## ZnSnAsSb(112̄0) (R3m), 4.3 Å film
rev-vdW-DF2 results
conduction band minimum below the vacuum level: 4.30 eV

## InGaPAs(112̄0) (R3m), 8.3 Å film
revPBE results
conduction band minimum below the vacuum level: 3.79 eV

## InGaO₃(0001) (R3̄), 18.8 Å film
PBE0@PBE results
conduction band minimum below the vacuum level: 3.84 eV

## lithium metagermanate(110) (Cmc2₁), 14.3 Å film
HSE06@PBE results
conduction band minimum below the vacuum level: 2.15 eV

## Sr2HfTiO6 (I4/m), (100) surface, 8.4 Å film
LDA+U results
conduction band minimum below the vacuum level: 2.93 eV

## WSeTe (P6₃mc), 2D sheet, 1 layer
LDA results
remark: doubtful
conduction band minimum below the vacuum level: 4.13 eV

## W₂MoS₄Se₂ (Cm), 2D sheet, 1 layer
PBE+D3(BJ) results
remark: doubtful
conduction band minimum below the vacuum level: 4.04 eV

## InGaSb₂(112̄0) (P3m1), 8.9 Å film
PW91 results
conduction band minimum below the vacuum level: 3.86 eV